| crystal | space group | system | theory | result |
|---|---|---|---|---|
| Ca2NiTeO6 | P21/c | - | HSE06 | calculated least direct gap 4.15 eV |
| CaHfN2 | R-3m | - | r²SCANh | volume 13 Å³/atom |
| Ruddlesden-Popper Sr2TiO4 | I4/mmm | K on Sr's site | the study of a defect (r²SCAN, against HSE06's band edges, with one trapped carrier's self-interaction removed) | defect's formation energy in mid-gap, under the growth that favours it 0.57 eV; defect's formation energy in mid-gap on its cheapest site, under the growth that favours it 0.57 eV |
| Al5Si | Cmmm | (010) surface | r2SCAN | surface energy 0.9 J/m2 |
| Zn3MnFe8O16 | P-4m2 | - | r²SCAN+U | bulk modulus 181 GPa |
| Hf2NbIn | Cmcm | - | r²SCAN+rVV10 | shear modulus 53 GPa; Young's modulus 138 GPa |
| V2Si2O7 | P-1 | - | r²SCAN+U | density 3.77 g/cm³; energy above competing phases 44 meV/atom |
| LiPtIn4 | I4/mcm | - | r²SCAN+rVV10 | calculated band gap 0.0 eV |